[r²SCAN+rVV10] antipolar orthorhombic (Pbca) ZrO2 with Al on 18.8% of the cation sites and compensating vacancies on 4.69% of the O sites, stress-free, one quasi-random Zr26Al6O61 cell (remark: not checked against measurements; the polar phase is strongly distorted): total energy relative to the ferroelectric orthorhombic phase (Pca21) = -12.2 meV per formula unit
[HSE06 on r²SCAN+rVV10 geometries] Sm-doped Pbcn HfO2 (6.25 cat.% Sm) with compensating O vacancies on 1.56% of O sites, cell and ions relaxed to zero stress, single Hf30Sm2O63 SQS cell (remark: not checked against measurements): total energy relative to the ferroelectric orthorhombic phase (Pca21) = 32.9 meV per formula unit
[LDA] charge-compensated Co-doped tetragonal HfO2 (P42/nmc) with Co on 6.25% of cation sites and vacancies on 3.12% of O sites, cell and ions relaxed to zero stress, single Hf30Co2O62 SQS cell (remark: the same calculation in r2SCAN+rVV10 missed its lab check; the tetragonal cell is distorted, and is tetragonal only on average): total energy relative to the ferroelectric orthorhombic phase (Pca21) = 8.3 meV per formula unit
[r²SCAN] La/Y co-doped Hf0.5Zr0.5O2 (6.25/6.25 cat.%, antipolar o-phase, Pbca) with 3.12% of its O sites vacant for charge balance, cell and ions relaxed to zero stress, single Hf14Zr14La2Y2O62 SQS cell (remark: not checked against measurements): total energy relative to the ferroelectric orthorhombic phase (Pca21) = 0.1 meV per formula unit
[r²SCAN] erbium-doped ZrO2, antipolar orthorhombic phase (Pbca), 12.5% of cation sites doped, 3.12% of oxygen sites vacant as compensation, cell and ions relaxed to zero stress, single Zr28Er4O62 SQS cell (remark: not checked against measurements; a more distorted form of the stress-free polar phase is lower): total energy relative to the ferroelectric orthorhombic phase (Pca21) = -15.0 meV per formula unit
[PBEsol] Ce-substituted Pbca Hf0.5Zr0.5O2 (antipolar orthorhombic), Ce/(all cations) = 3.12%, cell and ions relaxed to zero stress, single Zr16Hf15CeO64 SQS cell (remark: not checked against measurements): total energy relative to the ferroelectric orthorhombic phase (Pca21) = -12.3 meV per formula unit
[LDA] Gd/Ce co-doped ZrO2 (6.25/3.12 cat.%, antipolar o-phase, Pbca) with 1.56% of its O sites vacant for charge balance, cell and ions relaxed to zero stress, single Zr29Gd2CeO63 SQS cell (remark: not checked against measurements): total energy relative to the ferroelectric orthorhombic phase (Pca21) = -3.9 meV per formula unit
[HSE06 on r²SCAN+rVV10 geometries] Sm-doped m-Hf0.5Zr0.5O2 (P21/c), 18.8 cat% Sm, with 4.69% compensating O vacancies, cell and ions relaxed to zero stress, single Hf13Zr13Sm6O61 SQS cell (remark: not checked against measurements; the polar phase is strongly distorted; a more distorted form of the stress-free polar phase is lower): total energy relative to the ferroelectric orthorhombic phase (Pca21) = -31.4 meV per formula unit
[r²SCAN+rVV10] Al/F co-doped ZrO2 (antipolar o-phase, Pbca, 3.12% Al on cation sites, 1.56% F on anion sites), cell and ions relaxed to zero stress, single Zr31AlO63F SQS cell (remark: not checked against measurements): total energy relative to the ferroelectric orthorhombic phase (Pca21) = -2.0 meV per formula unit
[PBEsol] antipolar orthorhombic (Pbca) HfO2 with Cd on 3.12% of the cation sites and compensating vacancies on 1.56% of the O sites, stress-free, one quasi-random Hf31CdO63 cell (remark: not checked against measurements): total energy relative to the ferroelectric orthorhombic phase (Pca21) = -14.8 meV per formula unit
[LDA] charge-compensated Sc-doped tetragonal HfO2 (P42/nmc) with Sc on 12.5% of cation sites and vacancies on 3.12% of O sites, cell and ions relaxed to zero stress, single Hf28Sc4O62 SQS cell (remark: the same calculation in r2SCAN+rVV10 missed its lab check; the tetragonal cell is distorted, and is tetragonal only on average): total energy relative to the ferroelectric orthorhombic phase (Pca21) = 0.4 meV per formula unit
[HSE06 on r²SCAN+rVV10 geometries] Sn:ZrO2 in the non-polar Pbcn phase, 18.8% Sn on cation sites, cell and ions relaxed to zero stress, single Zr26Sn6O64 SQS cell (remark: not checked against measurements): total energy relative to the ferroelectric orthorhombic phase (Pca21) = -28.5 meV per formula unit
[PBEsol] monoclinic (P21/c) HfO2 with Sc on 3.12% of the cation sites and Ta on 3.12% of the cation sites, stress-free, one quasi-random Hf30ScTaO64 cell (remark: not checked against measurements): total energy relative to the ferroelectric orthorhombic phase (Pca21) = -61.5 meV per formula unit
[HSE06 on r²SCAN+rVV10 geometries] In,Nb:HfO2, orthorhombic Pbcn, 3.12% In + 3.12% Nb on cation sites, cell and ions relaxed to zero stress, single Hf30InNbO64 SQS cell (remark: not checked against measurements): total energy relative to the ferroelectric orthorhombic phase (Pca21) = -13.9 meV per formula unit
[HSE06 on r²SCAN+rVV10 geometries] antipolar orthorhombic (Pbca) HfO2 with Gd on 3.12% of the cation sites and F on 1.56% of the anion sites, stress-free, one quasi-random Hf31GdO63F cell (remark: not checked against measurements): total energy relative to the ferroelectric orthorhombic phase (Pca21) = -11.7 meV per formula unit
[LDA] Al/Sc co-doped ZrO2 (3.12/3.12 cat.%, antipolar o-phase, Pbca) with 1.56% of its O sites vacant for charge balance, cell and ions relaxed to zero stress, single Zr30AlScO63 SQS cell (remark: not checked against measurements): total energy relative to the ferroelectric orthorhombic phase (Pca21) = -7.9 meV per formula unit